Calculated properties

BaYB12 [P4/mmm], neutral B vacancy (site 1 of 3), 28-atom cell by HSE → average DOS within approximately ±0.4 eV of the Fermi level 0.157 states/eV per atom
MgRh2Si [P4/mmm], neutral Mg vacancy, 32-atom cell by OFR2 → average DOS within approximately ±0.4 eV of the Fermi level 0.319 states/eV per atom
Co2 Fe1 Mn1 Ni4 [P$\bar{4}$m2], gold at the nickel position (AuNi) (next to 4 Co, 2 Fe, 2 Mn and 4 Ni), 1 in 16 by MS-B86bl → average DOS within approximately ±0.4 eV of the Fermi level 0.715 states/eV per atom, spin polarization around the Fermi energy -34.19 %, net μ$_{spin}$ per cell 48.3 Bohr magnetons, highest spin moment of any atom 3.507 Bohr magnetons
Cr3 Mo4 [P6/mmm], neutral chromium vacancy (VCr), 28-atom cell by HSE → average DOS within approximately ±0.4 eV of the Fermi level 0.627 states/eV per atom
Al1 Ga3 La2 Pt4 [P$\bar{4}$m2], barium at the lanthanum position (BaLa), 1 in 8 by r²SCAN → average DOS within approximately ±0.4 eV of the Fermi level 0.644 states/eV per atom
Au7 In2 Sb2 Zn1 [Fmmm], copper at the gold position (CuAu) (6-fold site), 1 in 14 by r2SCAN+rVV10 → average DOS within approximately ±0.4 eV of the Fermi level 0.345 states/eV per atom
Ru7 Si6 Zr4 [Im$\bar{3}$m], tantalum at the zirconium position (TaZr), 1 in 8 by OFR2 → average DOS within approximately ±0.4 eV of the Fermi level 0.634 states/eV per atom
Zr4AuC2As [P-6m2], Mo substituting for Zr (site 2 of 2), 1 in 16 by r2SCAN+SOC → average DOS within approximately ±0.4 eV of the Fermi level 0.481 states/eV per atom
A15 Nb3Sn [Pm-3n], Ti substituting for Sn, 1 in 8 by r2SCAN+D3(BJ) → average DOS within approximately ±0.4 eV of the Fermi level 1.017 states/eV per atom
Ir2 Si1 [Pnma] by r2SCAN+SOC → average DOS within approximately ±0.4 eV of the Fermi level 0.458 states/eV per atom
hexagonal magnesium diboride by HISS → average DOS within approximately ±0.4 eV of the Fermi level 0.160 states/eV per atom
Ca1 Mn1 Ru1 Si2 [I$\bar{4}$m2] by r²SCAN → average DOS within approximately ±0.4 eV of the Fermi level 0.452 states/eV per atom, spin polarization around the Fermi energy -13.19 %, highest spin moment of any atom 3.154 Bohr magnetons
Ba3LaAg4 [P4/mmm] by HSE → average DOS within approximately ±0.4 eV of the Fermi level 0.745 states/eV per atom
Zr3FeAl3Si2 [P-62m] by HSE → average DOS within approximately ±0.4 eV of the Fermi level 0.420 states/eV per atom
Ge4 Si5 Sn3 [Cm], neutral silicon vacancy (VSi) (next to 1 Ge and 3 Sn), 24-atom cell by r²SCAN → average DOS within approximately ±0.4 eV of the Fermi level 0.183 states/eV per atom
Sc3 Si1 Zr5 [Fmm2] by rVV10 → average DOS within approximately ±0.4 eV of the Fermi level 1.295 states/eV per atom
Cu1 Ge1 Ni1 Zn2 [P2/m] by r2SCAN-L → average DOS within approximately ±0.4 eV of the Fermi level 0.284 states/eV per atom
TaW3S8 [Imm2], P substituting for S (site 4 of 4), 1 in 16 by GFN1-xTB (tight binding) → average DOS within approximately ±0.4 eV of the Fermi level 0.334 states/eV per atom
Ge4 Si3 Sn5 [Cm], bismuth at the tin position (BiSn) (next to 1 Ge and 3 Sn), 1 in 15 by HSEsol → average DOS within approximately ±0.4 eV of the Fermi level 0.177 states/eV per atom
Ag1 Ga3 Sr2 Zn4 [C222] by r²SCAN → average DOS within approximately ±0.4 eV of the Fermi level 0.396 states/eV per atom
Au1 In1 [P2$_1$/m], neutral gold-on-indium antisite (AuIn), 24-atom cell by r²SCAN → average DOS within approximately ±0.4 eV of the Fermi level 0.310 states/eV per atom
Ag1 Cl6 Cs2 Pb1 [I4/mmm], neutral cesium vacancy (VCs), 40-atom cell by BEEF-vdW → average DOS within approximately ±0.4 eV of the Fermi level 0.179 states/eV per atom
Co4 Rh1 Ti1 [F$\bar{4}$3m], neutral cobalt vacancy (VCo), 24-atom cell by r²SCAN (remark: doubtful) → average DOS within approximately ±0.4 eV of the Fermi level 0.940 states/eV per atom, spin polarization around the Fermi energy -55.78 %, net μ$_{spin}$ per cell 25 Bohr magnetons, highest spin moment of any atom 1.845 Bohr magnetons
α-Cr$_5$Al$_8$ [R3m] by optPBE-vdW → average DOS within approximately ±0.4 eV of the Fermi level 0.833 states/eV per atom, spin polarization around the Fermi energy 0.34 %, highest spin moment of any atom 0.836 Bohr magnetons
Mg4PdBi [C2/c], neutral Bi-on-Mg antisite (4-fold site), 24-atom cell by HISS → average DOS within approximately ±0.4 eV of the Fermi level 0.271 states/eV per atom
Ge4 Sn1 [C2/m], aluminum at the tin position (AlSn), 1 in 6 by HSE → average DOS within approximately ±0.4 eV of the Fermi level 0.057 states/eV per atom
Au1 Mn1 Pd2 [P4/mmm] by HSE → average DOS within approximately ±0.4 eV of the Fermi level 0.252 states/eV per atom, spin polarization around the Fermi energy -4.38 %, highest spin moment of any atom 4.523 Bohr magnetons
Pt12Te15I [R3m] by r²SCAN → average DOS within approximately ±0.4 eV of the Fermi level 0.339 states/eV per atom
C2 Sb1 Sc4 Te1 [P$\bar{6}$m2], neutral antimony-on-scandium antisite (SbSc) (site 2 of 2), 32-atom cell by HSE → average DOS within approximately ±0.4 eV of the Fermi level 0.268 states/eV per atom
Al3 Cu4 [R3] by HSE → average DOS within approximately ±0.4 eV of the Fermi level 0.229 states/eV per atom, Hill shear modulus 52.73 GPa, polycrystalline Young's modulus (Hill) 137.3 GPa, elastic tensor component C$_{11}$ 188.3 GPa, elastic tensor component C$_{12}$ 82.16 GPa, elastic tensor component C$_{13}$ 66.71 GPa
Cr3 Mn2 Ru1 V2 [Pmmm] by r²SCAN (remark: doubtful) → average DOS within approximately ±0.4 eV of the Fermi level 0.422 states/eV per atom, spin polarization around the Fermi energy 67.14 %, Hill shear modulus 83.28 GPa, polycrystalline Young's modulus (Hill) 209.8 GPa, highest zone-center phonon frequency of the computed cell 295.0 cm^-1, highest spin moment of any atom 3.515 Bohr magnetons
Cs4CaF5 [I4/m], neutral F vacancy (next to 2 Ca), 30-atom cell by DFT-LDA → average DOS within approximately ±0.4 eV of the Fermi level 0.214 states/eV per atom